DFT results

With HISS, we obtain for Se substituting for S in In2S3 (R-3c) (1 in 24) a calculated largest energy gap near the Fermi level of 1.901 eV and a calculated highest occupied to lowest unoccupied eigenvalue gap of 1.901 eV. Experiment gives undoped In2S3 (I41/amd) a band gap of 2.1 eV.

Calculations on a neutral Ga-on-Al antisite (Ga_Al) (site 2 of 3) in AlGaN₂ (No. 8) (36-site supercell) with mBJ yield a calculated largest energy gap near the Fermi level of 4.023 eV and a calculated highest occupied to lowest unoccupied eigenvalue gap of 4.023 eV.

With HSE12+SOC, we obtain for Cu2ZnSiS2Te2 (C2) a calculated largest energy gap near the Fermi level of 2.070 eV and a calculated highest occupied to lowest unoccupied eigenvalue gap of 2.070 eV.

With HSE06, we obtain for an In-on-Cd substitution (In_Cd) (site 4 of 6) in HgCd₆S₄Se₃ (No. 160) (1/18 substitution) a calculated largest energy gap near the Fermi level of 0.882 eV and a calculated highest occupied to lowest unoccupied eigenvalue gap of 0.000 eV.

Calculations on a Sc-on-Zr substitution (Sc_Zr) (site 1 of 2) in a sheet of SnZr₄Se₁₀ (Sc doping level: 6.25%) with r2SCAN yield a calculated largest energy gap near the Fermi level of 0.709 eV and a calculated highest occupied to lowest unoccupied eigenvalue gap of 0.000 eV.

Calculations on neutral interstitial Kr (Krᵢ) in PbLiRbCl₆ (No. 149) (27-site supercell) with DD-RSH-CAM (remark: doubtful) yield a calculated largest energy gap near the Fermi level of 4.580 eV.

Calculations on a two-dimensional (2D) nanosheet of CuSO₄ with PBEsol yield a calculated largest energy gap near the Fermi level of 3.007 eV and a calculated highest occupied to lowest unoccupied eigenvalue gap of 0.360 eV.

Calculations on Pd substituting for Mg in MgGeP2 (I-42d) (1 in 8) with r2SCAN+rVV10 yield a calculated largest energy gap near the Fermi level of 0.756 eV and a calculated highest occupied to lowest unoccupied eigenvalue gap of 0.224 eV. Experiment gives undoped MgGeP2 (sphalerite, F-43m) a band gap of 2.0 eV.